At the PBEsol, quasi-harmonic to first order level, ZrMoP (P-62m) shows a PBEsol coefficient of linear thermal expansion (CLTE) at 300 K, averaged over the three axes of 6.5 ppm/K, a PBEsol mean coefficient of linear thermal expansion (CLTE) between 300 and 1000 K of 7.1 ppm/K and a mode-averaged Grüneisen parameter at 300 K calculated with the PBEsol functional of 1.72. According to r2SCAN meta-GGA, La1 O2 Tl1 (R3m, no. 160) has a volume of 19.6 Å^3/atom. According to r²SCAN+rVV10, Al1 In3 Se6 (Cm, no. 8) has a formation energy per atom of -0.75 eV/atom. At the r2SCAN meta-GGA level, Br1 Cl1 Cs2 F8 (Immm, no. 71) shows a volume of 19.1 Å^3/atom. At the r²SCAN+rVV10 level, NbO2Br (P4/nmm) shows a CBM effective mass of 0.43 m_e. According to r2SCAN meta-GGA, Zr5RuSb3 (P63/mcm) has a formation energy per atom of -0.72 eV/atom. At the r²SCAN+rVV10 level, Ca1 Pb1 Sr1 (Pnma, no. 62) shows a hole effective mass in the heaviest direction of 1.92 m_e, a splitting between the top two valence bands at the VBM of 0.42 eV, a minimum interband spacing to the next-higher band over near-edge electron states of 0.31 eV, a minimum VB1–VB2 splitting over states near the VBM of 0.19 eV, a larger of the average electron and hole effective masses of 0.41 m_e and an electron vs. hole anisotropy contrast of 71.6. At the vdW-DF3-opt2 level, SbPO4 (P21/m) shows a formation energy per atom of -1.99 eV/atom. According to r2SCAN meta-GGA, half-Heusler TiNiSn (F-43m) has a formation energy per atom of -0.58 eV/atom. According to r2SCAN meta-GGA, Al4 Ga1 Ni3 Si1 (P3m1, no. 156) has a width of the photon-energy interval showing hyperbolic behaviour of 0.00 eV, a chroma in the L*a*b* color space of 21, a lightness L* of 71, a redness (a*) of 20, a b* component in CIE L*a*b* color space of 6 and a smallest principal plasma frequency ħω_p of 5.78 eV. According to r2SCAN meta-GGA, Cs1 O2 Y1 (P6₃/mmc, no. 194) has an electronic contribution to the dielectric constant of 3.82, a lowest Γ-point optical vibrational wavenumber of 45 1/cm and a wavenumber of the highest vibrational mode at the Brillouin zone center with TO–LO splitting of 499 1/cm. At the phonons alone in r²SCAN, at 300 K level, Cu1 Ni1 Zn1 (I4mm, no. 107) shows an electron mean free path λ at 300 K (r2SCAN) of 25.0 nm. At the HSE06 hybrid DFT level, Al1 Na1 Te2 (Fdd2, no. 43) shows a calculated direct band gap of 3.02 eV and a calculated band gap with SOC of 2.78 eV. According to r²SCAN, of the electrons alone, at long wavelengths, K2 Pt1 Te2 (Immm, no. 71) has an optical anisotropy Δn of 1.144 and a RI of 2.541. According to r2SCAN meta-GGA, I2 O4 Pb3 Te1 (Amm2, no. 38) has a volume of 22.8 Å^3/atom. At the r2SCAN meta-GGA level, Ca2 In1 Pd1 (Fm-3m, no. 225) shows a flat-surface absorptance averaged over the solar spectrum of 29 %, a plasmonic FOM (−Re ε/Im ε) at 555 nm of 1.55, a 555 nm reflectivity of 65 %, a visible light transmission (VLT) at 10 nm film thickness of 67 % and a 555 nm reflectivity contrast between light polarizations of 0 points.